Calculated properties

The reaction OMe* + RuO4 → RuO4(OMe)* (bound by one of its O in the place of that OMe) on low-cristobalite SiO2(101) carrying 4.9 surface-bound OCH3 species per nm² (cell footprint 1.63 nm²) was studied in r²SCAN+rVV10, where its Bader charge of the reacting Si atom at the transition state equals 3.35 e and its Bader charge of the reacting Ru atom at the transition state equals 2.44 e.